Computed values

Calculations on YNbN2 (P6_3/mmc) with HSE06 (remark: doubtful: the average over energy may be far from the value at the Fermi level itself, and can even change the other way) yield a density of states within about 0.4 eV of the Fermi level of 0.009 states/eV per atom. Calculations on a neutral In vacancy (next to 2 Al and 10 In) in In7Al (Fm-3m) (32-atom cell) with r2SCAN+SOC (remark: doubtful) yield a density of states within about 0.4 eV of the Fermi level of 0.520 states/eV per atom. Calculations on CaC12 (P6/mmm) with rev-vdW-DF2 yield a density of states within about 0.4 eV of the Fermi level of 0.185 states/eV per atom. With OFR2, we obtain for Sc2ZrS3 (P63/mmc) a density of states within about 0.4 eV of the Fermi level of 0.465 states/eV per atom.